Simulation summary

[rev-vdW-DF2] Hf(NH3)Cp2 adsorbed on Hf/N-terminated HfN(100) (remark: some starts fell apart, so it may be short-lived): Hf-N bond length within the adsorbate = 2.40 Å